Task: estimate the HSE06 result for La on Hf's site in a stack of monoclinic HfO2(010) between TiN(001) electrodes with 3.7 more O per nm² (in m-HfO2, 5.9 Å from the outermost atomic plane of the electrode at interface 1, coordinated by 7 O, 9.4×10¹³ cm⁻²) (remark: one site in one model; a hybrid's energy for a metal is a doubtful reference; not checked against measurements).
Answer: energy of formation with respect to double hexagonal close-packed lanthanum and hexagonal close-packed hafnium, with the Fermi level set by the electrode 1.59 eV